First-principles data

formula, symmetry, system, method, remark, result
alpha-quartz silica, "P3221, #154", "Si-site Mg, net magnetization 0 μB (q = 0), 1 μB (q = -1)", HSE06 hybrid DFT, it has rearranged away from the named sites; a lower electronic state was found; such energies were too low in their lab check, vertical photoionization energy (hole release from charge 0) 7.78 eV
baddeleyite-type hafnium oxide, -, "H–Zr defect pair (H_i–Zr_Hf), spin state with total moment 1 μB for defect charge 0 and 0 μB for defect charge -1, metastable form of the defect at charge -1", HISS, one charge is never the lowest (negative U); a lower electronic state was found; such values missed their lab check, vertical photoionization energy (electron release from charge -1) 1.12 eV
beta-silicon nitride, "P63/m, #176", "N-site P, 3-coordinate N site, mean N–Si bond length 1.74 Å, spin-only moments 1 μB (charge -1) and 0 μB (charge -2), charge -2 in a higher-lying local minimum", HISS, one charge is never the lowest (negative U); such values missed their lab check, vertical photoionization energy (electron release from charge -2) 2.77 eV; vertical emission energy if radiative (hole capture at charge -2) 3.86 eV
monoclinic ZrO2, P21/c, "Te on O's site, on the O site with 3 Zr neighbours at a mean 2.09 Å, net spin 0 μB at charge 0 and 1 μB at charge -1", HISS, such values missed their lab check, vertical photoionization energy (electron release from charge -1) 1.46 eV
IGZO, "P2/m, #10", "vacancy–Si defect pair (V_O–Si_Ga), ordered cations, at the O site with nearest neighbours 1 Ga + 3 In (d_avg = 2.15 Å), spin moment 0 μB in the +3 charge state and 1 μB in the +2 charge state", HISS, one charge is never the lowest (negative U); the pair isn't bound at some charges; such values missed their lab check, vertical photoionization energy (electron release from charge +2) 1.68 eV; vertical emission energy if radiative (hole capture at charge +2) 2.36 eV
A-type lanthanum oxide, -, "La-site Mn, net magnetization 2 μB (q = +2), 3 μB (q = +1)", r2SCAN meta-GGA, one charge is never the lowest (negative U); the host also self-traps holes; such energies were too low in their lab check, vertical photoionization energy (hole release from charge +2) 2.63 eV
β-Ga2O3, C2/m, "Tc on Ga's site, on the Ga site with 6 O neighbours at a mean 2.00 Å, net spin 1 μB at charge +3 and 2 μB at charge +2, in a metastable form at charge +3", HISS, the host also self-traps holes; such values missed their lab check, vertical photoionization energy (hole release from charge +3) 1.56 eV
4H-silicon carbide, "P63mc, #186", "Si-site S, Si(k) site, total magnetization 0 μ_B (q = +2) and 1 μ_B (q = +1)", HISS, the same atoms are lower as another defect; such values missed their lab check, vertical photoionization energy (electron release from charge +1) 2.85 eV; vertical emission energy if radiative (hole capture at charge +1) 0.83 eV